First-principles data

carbon-depositing step CH$_2$C* → CH$_2$* + C* on the (321) face of molybdenum by r²SCAN+rVV10//rev-vdW-DF2 (remark: the same calculation in rev-vdW-DF2 missed its lab check) => forward activation barrier from the adsorbed reactant 1.20 eV
reaction RuO(dmbd)* → RuO* + dmbd* on Ru(10-11), dmbd: 2,3-dimethylbutadiene by r²SCAN+rVV10//rev-vdW-DF2 (remark: the same calculation in rev-vdW-DF2 missed its lab check; the barrier may be far too high, as the path may not begin at the reactant's lowest pose; an earlier saddle may be higher; only an estimate, as no saddle converged) => forward activation barrier from the adsorbed reactant 1.45 eV